| compound | system | theory | remark | binding energy (positive if bound) relative to 2 separate atoms of interstitial H 8.6 Å into the Si (Fermi level at the VBM of Si) [eV] | binding energy (positive if bound) relative to 2 separate atoms of interstitial H 8.6 Å into the Si (Fermi level at mid-gap of Si) [eV] | binding energy (positive if bound) relative to 2 separate atoms of interstitial H 8.6 Å into the Si (Fermi level at the CBM of Si) [eV] |
|---|---|---|---|---|---|---|
| regular Si-Si bond with added 2 H near the interface of nitrided SiO2 on Si(001) | 1.2 angstroms inside the silicon from interface 1 | DFT-r2SCAN | one site in one model; not checked against measurements | 2.36 | 3.11 | 3.12 |